First-principles data

r2SCAN shifted to the HSE06 gap predicts that triclinic Li7P3S11 (No. 2) has a refractive index at long wavelengths of 2.09, an electronic permittivity of 4.37, a refractive index at 589 nm of 2.16, a birefringence at long wavelengths of 0.034, a birefringence at 589 nm of 0.040 and a Abbe number of 21.

r2SCAN+rVV10 shifted to the HSE06 gap gives tetragonal ZnAg2SiTe4 (No. 82) a refractive index at long wavelengths of 2.96, an electronic permittivity of 8.74, a refractive index at 589 nm of 3.60, a birefringence at long wavelengths of 0.020, a birefringence at 589 nm of 0.025 and an onset of direct absorption at 1 per μm of 1.72 eV.

r2SCAN+U shifted to the HSE06 gap predicts that rhombohedral NpCrF6 (No. 148) has a refractive index at long wavelengths of 1.69, an electronic permittivity of 2.85, a refractive index at 589 nm of 1.85, a birefringence at long wavelengths of 0.075, a birefringence at 589 nm of 0.114 and an onset of direct absorption at 1 per μm of 2.53 eV.

r2SCAN shifted to the HSE06 gap gives triclinic MnSr2N3 (No. 2) a refractive index at long wavelengths of 2.60, an electronic permittivity of 6.78, a refractive index at 589 nm of 2.95, a birefringence at long wavelengths of 0.487, a birefringence at 589 nm of 0.760 and an onset of direct absorption at 1 per μm of 1.75 eV.